According to GGA-PBE, a neutral missing Ge atom (VGe) (next to 4 Ge) in GeSi<sub>2</sub> (P3m1) (36-atom simulation cell) (remark: doubtful) has a net spin moment of the cell of 0.329 μB and a largest spin moment on one atom of 0.142 μB.